Calculated properties

compound & case & theory & remark & result \\
\hline
V_O with added Se near the a-Al2O3/a-InGaZnO4 interface & d_int = 0.2 Å (in a-InGaZnO4, from interface #1) & HSE06 & one site in one model; the passivant doesn't stay bonded at the defect; includes a wider rearrangement of the stack; an unsure charge correction; its depth differs with its charge; this method missed its lab check & defect level (+6/+4) above E_V of a-InGaZnO4 1.18 eV \\
C_O with added H near the a-HfO2/a-InGaZnO4 interface & d_int = 6.7 Å (in a-InGaZnO4, from interface #1) & HISS & one site in one model; a metastable level in HSE06; the passivant doesn't stay bonded at the defect; includes a wider rearrangement of the stack; an unsure charge correction; its depth differs with its charge; the same calculation in HSE06 missed its lab check & defect level (+4/+3) above E_V of a-InGaZnO4 1.81 eV \\
C_O with an additional H near the a-SiO2/a-InGaZnO4 interface, model 2 & d_int = 1.9 Å (in a-InGaZnO4, from interface #1) & r²SCAN & one site in one model; a metastable level in HSE06; the glass itself may hold the carrier; its depth differs with its charge; the same calculation in HSE06 missed its lab check & defect level (0/-1) above E_V of a-InGaZnO4 1.39 eV \\